{"compound": "AuGe2SbTe5", "space_group": "P3m1, trigonal", "system": "(11-20)-oriented surface, thickness t = 6.5 Å", "method": "PET-OMat-S (machine-learned potential)", "γ_surf [J/m^2]": 0.25}
{"compound": "MoTi", "space_group": "Cmmm, orthorhombic", "system": "(010)-oriented surface, thickness t = 6.9 Å", "method": "LDA", "DOS within ~0.2 eV of EF [states/eV per atom]": 1.075}
{"compound": "Hf2O8SiSn", "space_group": "I-4m2, tetragonal", "system": "substitutional Ge on the Sn site (GeSn), 1/4 substitution", "method": "LDA", "lattice parameter a [Å]": 6.608, "c lattice constant [Å]": 6.265, "average distance from the dopant site to its 4 nearest neighbors [Å]": 1.729, "atomic volume change ΔΩ/Ω0 [%]": -1.599}
{"compound": "CoNiPtSi6", "space_group": "Imm2", "method": "PET-OMat-S (machine-learned potential)", "G_Hill [GPa]": 42.46, "Young's modulus E in the Hill approximation [GPa]": 117.2, "highest phonon frequency at q = 0 for the cell used in the calculation [cm⁻¹]": 403.6, "mixing enthalpy with respect to Immm CoNi2Si6 and Immm CoPt2Si6 [meV atom⁻¹]": 4.364, "νH": 0.380, "longitudinal sound speed in the polycrystalline material [km s⁻¹]": 5.896}
{"compound": "Ge2S5Sb2", "space_group": "P-3m1, trigonal", "method": "rev-vdW-DF2", "cell volume per atom [Å³/atom]": 22.4}
{"compound": "AgF2", "space_group": "P21/c, monoclinic", "system": "2D form, number of layers: 1", "method": "LDA", "DOS within ~0.2 eV of EF [states/eV per atom]": 0.828}
{"compound": "GeSi5W3", "space_group": "Cm, monoclinic", "method": "PBE", "remark": "doubtful: it includes the strain energy of another functional's geometry", "formation energy [eV atom⁻¹]": -0.24}
{"compound": "fluorite F2Sr", "space_group": "Fm-3m, cubic", "system": "(110)-oriented surface, thickness t = 12.0 Å", "experimental value": "F2Sr (fluorite, Fm-3m): surface energy = 0.42 J/m² (controlled cleavage)", "method": "PBEsol", "remark": "doubtful: it includes the strain energy of another functional's geometry", "γ_surf [J/m^2]": 0.57}